Sc3TaO (space group Pm-3m) by DFT-PBEsol => volume per atom 16.7 A^3/atom
TaCu₂ (space group I4/mmm) by rev-vdW-DF2 => mean density of states in a window of roughly ±0.4 eV centred on EF 0.740 states/eV per atom
Y₃ScC₂Te₂ (space group P3m1) by PET-OMat-S (machine-learned potential) => wavenumber of the lowest-lying optical phonon at the Brillouin zone centre (negative if imaginary) 68.62 cm^-1
ordered Sc₀.₅Al₀.₅N (space group P4/mmm), (001)-plane biaxial strain: +2.4%, cell clamped out of plane by DFT-HSE06 => average nearest-neighbor distance ⟨dNN⟩ 2.156 angstrom, smallest first-neighbour distance of scandium 2.156 angstrom, maximum first-shell bond length around scandium 2.204 angstrom